We ran dielectric-dependent PBE0 on amorphous Sc0.8Ti0.2O1.6 on monolayer MoTe2 (remark: a learned potential made the glass; this method failed its lab check) and found that its calculated insulator gap is 5.536 eV. We ran r2SCAN+rVV10 on ZnSnSb₂(100) (I4̄2d) grown on MgSe(100) (Fm3̄m) and found that its work of separation is 0.17 J/m², its shortest distance across is 3.10 Å and its interface dipole is -0.14 eV. We ran r2SCAN+rVV10 with HSE06 band edges on As₂Te₃(001) (C2/m) deposited on ZrO₂(111) (Fm3̄m) and found that its valence offset (film less substrate) is 3.14 eV and its conduction offset (film less substrate) is -1.19 eV. We ran r2SCAN with hybrid band edges on a GaN channel with an a-Ti₀.₆La₀.₄O₁.₁N₀.₄₇ dielectric (remark: a learned potential made the glass) and found that its hole barrier is -0.118 eV. We ran r2SCAN+rVV10 on CaS(100) (Fm3̄m) grown on Pb₂O₃(101̄) (P2₁/c) and found that its work of separation is 0.70 J/m², its shortest distance across is 2.28 Å and its interface dipole is -0.56 eV. We ran r2SCAN+rVV10 on Ni₃P(110) (I4̄) grown on ZnF₂(110) (P4₂/mnm) and found that its shortest distance across is 2.05 Å and its interface dipole is -0.79 eV. When Nb₃Au(100) (Pm3̄n) grown on ZrSi(010) (Cmcm) is calculated with r2SCAN+rVV10, the work of separation is 4.04 J/m², the shortest distance across is 2.48 Å and the contact potential is -0.05 eV. We ran r2SCAN+rVV10 on CdS(110) (F4̄3m) deposited on InGaAs₂(100) (P4̄m2) [zincblende (110)], lattice match 3 (remark: this method missed its lab check) and found that its valence offset (film less substrate) is -1.35 eV and its conduction offset (film less substrate) is -0.07 eV. When I4/mmm ZrH2(101) on Ia-3 Dy2O3(110) is calculated with r2SCAN+rVV10 (remark: this method failed a lab check: work of separation), the work of separation is 1.10 J/m². We ran r2SCAN with HSE06 band edges on α-FeSi₂ on top of c-BN(110) (remark: this method failed its lab check) and found that its electron barrier is 2.90 eV and its hole barrier is 2.88 eV. When Pt(001)/baddeleyite-type HfO₂(1̄11) is calculated with r2SCAN+rVV10, the spacing is 1.58 Å. We ran r2SCAN+rVV10 on LuS(100) (Fm3̄m) grown on NbRh₃(100) (Pm3̄m) and found that its work of separation is 3.34 J/m², its shortest distance across is 2.54 Å and its contact potential is -2.56 eV. When CuAu(101)/LaAlO₃(112̄0) is calculated with r2SCAN+rVV10, the spacing is 2.15 Å. We ran r²SCAN on crystalline Ni3Pt on amorphous ZrO2 with 7 O/nm² between them (remark: a learned potential made the glass; this method failed its lab check) and found that its effective work function is 5.732 eV. When P substituting for Ge or Si at the Si₀.₅Ge₀.₅/Si(001) heterointerface (0.84×10¹⁴ atoms/cm²) is calculated with r²SCAN (remark: the alloy is an ordered stand-in), the segregation energy (from the interior of Si) is 0.00 eV and the segregation energy (from the interior of Si0.5Ge0.5) is -0.09 eV. We ran a dielectric-dependent hybrid + SOC on CaZrO3/CaHfO3 on KTaO3(001) (remark: this method failed a lab check: barrier for electrons) and found that its electron barrier from the first layer into the second is 0.571 eV. When ScSe(100) (Fm3̄m) grown on ZnAl₂Te₄(100) (I4̄) is calculated with r2SCAN+rVV10 (remark: this method failed a lab check: work of separation), the work of separation is 0.35 J/m². When the ZnMgTe (Zn content 62.5%)–InAlSb (In content 18.75%) heterointerface on InP₀.₅₆₂₅Sb₀.₄₃₇₅(110) is calculated with HSE06 + SOC (remark: this method failed a lab check: barrier for electrons), the electron barrier from the first layer into the second is -0.110 eV. When WSe₂ monolayer supported on Ti(112̄0) is calculated with r2SCAN+rVV10 with HSE06 band edges (remark: the sheet didn't stay whole; this method failed a lab check: a barrier's change between two contacts, against spectra), the electron barrier is 0.669 eV and the hole barrier is 1.08 eV. We ran a dielectric-dependent hybrid + SOC on KTa0.5Nb0.5O3/SrHf0.25Ti0.75O3 on SrHf0.25Ti0.75O3(001) (remark: this method failed a lab check: barrier for electrons) and found that its electron barrier from the first layer into the second is 0.468 eV. When ErMg(100) (Pm3̄m) grown on La₂Si₂O₇(011) (P2₁/c) is calculated with r2SCAN+rVV10 (remark: this method failed a lab check: work of separation), the work of separation is 1.25 J/m². When the Ba₀.₅Pb₀.₅SnO₃–BaHf₀.₂₅Sn₀.₇₅O₃ heterointerface on PbSnO₃(001) is calculated with a dielectric-dependent hybrid + SOC, the hole barrier from the first layer into the second is 0.488 eV, the calculated first layer's gap is 3.056 eV and the calculated second layer's gap is 4.805 eV. When an antimonene/TeO₂ van der Waals heterostructure is calculated with r2SCAN+rVV10 with HSE06 band edges (remark: this method failed a lab check: barrier for holes), the hole barrier from the lower sheet into the upper is -1.756 eV. When Ag₃PS₄(010) (Pmn2₁) grown on Tm₂O₂S(0001) (P3̄m1) is calculated with r2SCAN+rVV10, the work of separation is 0.60 J/m², the shortest distance across is 2.37 Å and the interface dipole is 0.78 eV. We ran r2SCAN+rVV10 on Pd(001)/WB(110) and found that its spacing is 1.78 Å. We ran r2SCAN+rVV10 on Ni(001)/YVO₄(100) and found that its spacing is 1.59 Å. We ran r2SCAN+rVV10 with HSE06 band edges on F-43m TaRuSb(110) on F-43m AlSb(110) and found that its valence offset (film less substrate) is 0.49 eV and its conduction offset (film less substrate) is 0.18 eV. When TiW(100) (Fd3̄m) [bcc (100)] grown on YSe(100) (Fm3̄m) is calculated with r2SCAN+rVV10, the work of separation is 1.69 J/m², the shortest distance across is 2.59 Å and the contact potential is 1.05 eV. We ran r2SCAN+rVV10 with HSE06 band edges on C2/c Ta6S(10-1) on I-42m Zr3GeO8(001) (remark: this method failed a lab check: a barrier's change between two metals on one substrate) and found that its electron barrier is 1.12 eV and its hole barrier is 4.60 eV. We ran r2SCAN+rVV10 on Nb₄N₅(001) (I4/m) grown on Ti₆O(101̄0) (P3̄1c) and found that its work of separation is 3.69 J/m², its shortest distance across is 1.95 Å and its contact potential is -0.11 eV. When crystalline Ta₃HfN₄ in contact with a-HfSiO₄ is calculated with r²SCAN (remark: a learned potential made the glass), the work function of the parted electrode is 4.622 eV and the unrelaxed work of separation is 0.795 J/m². We ran r2SCAN with HSE06 band edges on ZrCo on 4H-SiC(0001) (remark: this method failed its lab check) and found that its electron barrier is 1.25 eV and its hole barrier is 1.88 eV.